Calculated properties

SrMnSi₂O₆ [C2/c, no. 15] | r2SCAN+U | a-axis hole effective mass 4.7 m0 | m*_h,b 5.9 m0
scandium(III) telluride [C2/m, no. 12] | r2SCAN+rVV10 | a-axis hole effective mass 0.27 m0 | m*_h,b 0.29 m0 | hole effective mass m_h* normal to the (001) plane 0.40 m0
Cs4GeS4 [P42/nmc] | r2SCAN+rVV10 | hole effective mass in the ab plane 3.0 m0 | c-axis hole effective mass 2.0 m0
CaCuF5 [C2/c] | DFT (r2SCAN) | hole effective mass perpendicular to the bc plane 1.2 m0 | c-axis hole effective mass 21 m0 | m*_h,b 27 m0
CrPSe₄ [C2/m, no. 12] | r2SCAN+rVV10 | m*_h,b 0.64 m0 | hole effective mass perpendicular to the bc plane 1.1 m0 | c-axis hole effective mass 22 m0
Sr₃GeS₄ [Pmm2, no. 25] | r2SCAN+rVV10 | a-axis hole effective mass 0.40 m0 | c-axis hole effective mass 0.80 m0 | m*_h,b 5.0 m0
Cs₃CaHg₂F₉ [P3̄m1, no. 164] | DFT (r2SCAN) | hole effective mass in the ab plane 2.8 m0 | c-axis hole effective mass 3.5 m0
FrNdCdSe₃ [Cmcm, no. 63] | r2SCAN+rVV10 | a-axis hole effective mass 0.44 m0 | c-axis hole effective mass 2.4 m0 | m*_h,b 2.9 m0